DFT results

CdSn2Se2Te (space group P3m1), biaxially strained by +3% in the (0001) plane; r²SCAN; length of lattice vector a 4.416 angstrom; c lattice constant 10.02 angstrom; volumetric mass density 6.234 g cm⁻³; average nearest-neighbor distance ⟨dNN⟩ 3.006 angstrom; minimum first-shell coordination distance d_min of Sn 3.033 angstrom; distance from tin to the furthest atom in its first coordination sphere 3.171 angstrom